DFT results

| crystal | system | functional | remark | length of the hop over the barrier [Å] | largest net move of an atom of the glass in the hop over the barrier [Å] | barrier of that single hop from its shallower side (at coarser settings) [eV] | barrier of that single hop from its deeper side (at coarser settings) [eV] |
|---|---|---|---|---|---|---|---|
| SiO2 (amorphous) | one NH3 molecule, in the ring of 9 Si and 9 O forming one cell's limiting constriction, whose centre lies 2.48 Å from the nearest atom of the undistorted network, shortest contact 2.27 Å for H···O | r²SCAN+rVV10 | a learned potential made the glass | 3.7 | 0.1 | 0.17 | 0.40 |